Calculated properties

| Formula | Case | Functional | Remark | Result |
|---|---|---|---|---|
| amorphous 3:2:1 indium-gallium-zinc oxide | Ga atom (bonded to 4 O; 2.64 Å from the defect) at an O vacancy holding two H (charge +2; as one H on metal and a hydroxyl; the missing O was bonded to 2 In and 2 Ga; nearest metals Ga at 1.7 Å, In at 2.3 Å, In at 2.4 Å, Ga at 2.6 Å and In at 3.5 Å) | HSE06 on r2SCAN geometries | such values missed their lab check; a learned potential made the glass | quadrupole coupling C_Q of ⁷¹Ga -40.2 MHz |
| the transition state of the gas-phase abstraction Cu(Me-amd) + Cl → Cu(CH3NC(CH3)NCH2) + HCl | doublet path; Me-amd: N,N'-dimethylacetamidinate | ωB97X-D3(BJ) | - | C-H distance (breaking bond) 2.39 Å; C-H Mayer bond order (breaking bond) 0.09; Cl-H distance (forming bond) 1.32 Å; Cl-H Mayer bond order (forming bond) 0.84 |
| elementary step Zn(C2H5)2* → Zn(C2H5)* + C2H5* on Ru(0001) in the presence of 4.9 preadsorbed C2H5 per nm² | 1.02 nm² cell | harmonic transition-state theory on rev-vdW-DF2 | this method missed its lab check on clean surfaces' barriers; the layer has a lower arrangement that the search missed; the search may have missed a lower arrangement of the layer; no saddle, as the path falls straight to the products; may be too fast, as any rise to the separated fragments isn't counted | log10 of the reaction probability per collision from the gas (300 °C, if the layer doesn't block it) 0.0 |
| Si(111), with one F on each top Si atom | Cl atom (in BCl2; bonded to B; one of 2 alike) of reacted BCl3 (split into BCl2F (with F from the slab, with no bond to the surface) and Cl (on Si)), coverage 0.87 per nm² | PBEsol ΔSCF on r2SCAN+rVV10 geometries | not checked against measurements; an idealized termination; other products may be lower | core-level Cl 2p3/2 binding-energy shift (relative to Cl bonded to B in gaseous BCl3) -0.82 eV |